[HSE06] Al8As3PSb4 (R3m) (remark: doubtful: it includes the strain energy of another functional's geometry): formation energy referenced to the R3m phases of Al2AsSb and Al2PSb = 1.058 meV atom⁻¹
[HSE03] Al4AsPSb2 (Pm) (remark: doubtful: it includes the strain energy of another functional's geometry): formation energy referenced to the R3m phases of Al2AsSb and Al2PSb = 1.447 meV atom⁻¹